DFT results

Compound, Symmetry, Method, Formation energy [eV/atom]
GaVGe2, P63mc, DFT-r2SCAN, 0.35